monoclinic Cu2MgHfSe4 (space group Pm, No. 6), temperature: 600, doping: 20 by r2SCAN -> two-signed Seebeck coefficient at 600 K 354 μV/K, ratio of the best axis's power factor to that of a mix of grains, with holes 1.35
cubic LiCo2Ge (space group Fm-3m, No. 225) by r2SCAN -> highest vibration at Γ, without the longitudinal shift 506 cm⁻¹, lowest optical vibration 242 cm⁻¹, root-mean-square frequency of the vibrations 310 cm⁻¹
monoclinic SrHgS2 (space group C2/m, No. 12) by HSE06 -> theoretical band gap 3.20 eV
tetragonal BaIn4 (space group I4/mmm, No. 139) by r2SCAN -> share of sunlight that a flat surface absorbs 37 %, plasmonic quality −ε1/ε2 at 300 nm 1.13, reflectance at 300 nm 65 %, transmittance of daylight through a film 10 nm thick 16 %, contrast of the reflectance between polarisations at 300 nm 3 points, ratio of the second-greatest to the greatest of the three principal plasma energies 1